a TiO₂/ZrO₂ superlattice (rutile phase, (101) stacking) (1 cation layers alternating with 3, unstressed Pc phase, parent rutile axes) was studied in PBEsol on r2SCAN+rVV10 geometries (remark: not checked against measurements), where its average Born effective charge of Ti along the a axis equals 5.25 e, its average Ti Born charge Z* parallel to b equals 5.73 e, its mean Z*cc(Ti) equals 5.95 e, its average Born effective charge of Zr along the a axis equals 5.59 e, its average Zr Born charge Z* parallel to b equals 5.61 e and its mean Z*cc(Zr) equals 6.79 e.